## Cu₂Hg₄Al₂Te₃Se₅ [Pm]
DFT (r2SCAN) results
excess enthalpy over a mechanical mixture of Pmn21 CuHg₂AlTe₄ and Pmn21 CuHg₂AlSe₄: 21.69 meV per atom